First-principles data

According to rev-vdW-DF2, the reaction C2H5* + O* → CH3CH* + OH* on the Ru(0001) surface has a d_TS(C-H), breaking bond of 1.55 Å, a TS H···O distance (bond formation) of 1.29 Å, an absolute value of the transition-state imaginary frequency, frozen slab of 1509 1/cm, a Bader charge on the adsorbate in the transition state (net) of -0.98 e and a ΔZPE‡ (forward) of -0.15 eV.